[HSE06] CsRb4Li4Mg6H7F14 [Cmmm]: calculated smallest direct band-gap energy E_g,dir = 6.41 eV, calculated E_g^SOC = 6.32 eV